First-principles data

Ca1 Ni5 Sb3 in Cmcm / DFT (r2SCAN) / reflectance at 450 nm 39 % / reflectance at 550 nm 51 % / reflectance at 633 nm 58 % / reflectance at 650 nm 59 %
Ag3 Mg2 O6 Ru1 in C2/m / DFT (r2SCAN) / number of electrons in occupied 4d states per Ag atom 9.9 / VBM-referenced center of mass of the occupied Ag 4d partial DOS -2.76 eV / number of electrons in occupied 4d states per Ru atom 5.6 / VBM-referenced center of mass of the occupied Ru 4d partial DOS -4.48 eV / number of electrons in occupied 2p states per O atom 5.1 / VBM-referenced center of mass of the occupied O 2p partial DOS -3.29 eV
ordered LaAg2In0.5Ga1.5 in P-4m2 / DFT (r2SCAN) / number of electrons in occupied 5d states per La atom 2.1 / La 5d-band center vs. EF (occupied states) -1.99 eV / number of electrons in occupied 4f states per La atom 0.1 / La 4f-band center vs. EF (occupied states) -1.52 eV / number of electrons in occupied 4d states per Ag atom 9.7 / Ag 4d-band center vs. EF (occupied states) -5.20 eV
perovskite caesium calcium hydride / DFT (r2SCAN) / average QTAIM atomic volume of Cs 36.5 Å3 / average QTAIM atomic volume of Ca 14.7 Å3 / average QTAIM atomic volume of H 15.5 Å3
C14H16N2S2 in P21/c / r2SCAN + spin-orbit coupling / r²SCAN bandgap including SOC 3.56 eV
Ag1 Cs2 Se4 V1 in Fddd / r2SCAN+rVV10 / V–Se nearest-neighbor distance 2.30 Å / Ag–Se nearest-neighbor distance 2.60 Å / Cs–Se nearest-neighbor distance 3.55 Å
Mn1 Ni1 P2 Sc1 in I-4m2 / DFT (r2SCAN) / real permittivity ε′ at 633 nm -2.7 / optical dielectric constant (imaginary part, 633 nm) 21
Ir4 Pd1 V5 in P4/mmm / DFT (r2SCAN) / V–Ir nearest-neighbor distance 2.65 Å / shortest Pd–Pd distance 2.73 Å
Ho2 K3 O6 Y1 in C2/m / r2SCAN shifted to the HSE06 gap / n∞ 1.80 / clamped-ion dielectric permittivity ε(∞) 3.23 / refractive index at a wavelength of 589 nm 1.82 / double refraction at long wavelengths 0.068 / 589 nm birefringence 0.073 / Vd 44
ditantalum pentoxide (Ta2O5) in C2/m / DFT (r2SCAN) / electron density-of-states effective mass 0.74 m_0 / CB effective density of states at 300 K 1.6e+19 cm⁻³ / splitting between the lowest and second-lowest conduction bands 0.30 eV / effective mass of a hole (m*h) 2.4 m_0 / density-of-states mass md* for holes 4.6 m_0 / effective density of states for holes at T = 300 K 2.5e+20 cm⁻³
C8H4KNO2 in P21/c / r2SCAN+rVV10 / density-of-states mass md* for holes 7.0 m_0 / effective density of states for holes at T = 300 K 4.6e+20 cm⁻³ / splitting of the top two valence bands 0.00 eV
I6 Na2 Pu1 Tl1 in R3 / r2SCAN+rVV10 / net magnetic moment μ 0.5 μB per atom
La3Pd4Ga7 in C2/m / DFT (r2SCAN) / ε2^inter(3 eV) 10 / ε2^inter(5 eV) 7.6
Ga2 Mg1 Ni1 Pt4 in P4/mmm / DFT (r2SCAN) (remark: metallic, and in good metals electrons carry most of the heat) / Pugh ratio (K/G) 2.69 / longitudinal sound velocity 4.48 km/s / speed of sound (transverse waves) 2.23 km/s / Debye sound velocity vD 2.50 km/s / Debye temperature 307 K / minimum phonon thermal conductivity 0.85 W m⁻¹ K⁻¹
Mg4 N4 Sn1 in P-1 / DFT (r2SCAN) / number of electrons in occupied 5s states per Sn atom 1.0 / VBM-referenced center of mass of the occupied Sn 5s partial DOS -8.73 eV / number of electrons in occupied 5p states per Sn atom 1.3 / VBM-referenced center of mass of the occupied Sn 5p partial DOS -3.45 eV / number of electrons in occupied 2p states per N atom 4.8 / VBM-referenced center of mass of the occupied N 2p partial DOS -1.99 eV
Ag2 Cu1 F6 Sr1 in P21/c / DFT (r2SCAN) / K0 66 GPa